Calculated properties

DFT-PBEsol predicts that monoclinic ZrO2 (P21/c) has a relative energy (fluorite-type polymorph taken as zero) of -47.02 meV/atom.

DFT-PBEsol predicts that HfO2 (P42/nmc) (remark: doubtful: it includes the strain energy of another functional's geometry) has a relative energy (fluorite-type polymorph taken as zero) of -24.10 meV/atom.